First-principles data

formula & case & method & remark & net Bader charge of the zirconium atom in the ground state [e] & Bader atomic charge q(Zr) in the core-hole final state, hole charge counted [e] & full span of initial-state Zr 3d5/2 XPS shifts within the set of like atoms (highest − lowest) [eV] \\
\hline
pristine ($\bar{1}$11) facet of m-ZrO$_2$ & surface Zr atom (bonded to 6 O, and to Cl of the adsorbate; 1.3 Å below the adsorbate-free surface's top heavy atom; one of 4 alike) beside reacted GeCl4 (split into Cl3Ge (on O and Zr) and Cl (on Zr)), coverage 0.75 × 10¹⁴ cm⁻² & r2SCAN on r2SCAN+rVV10 geometries & other products may be lower & 2.63 & 2.65 & 0.34 \\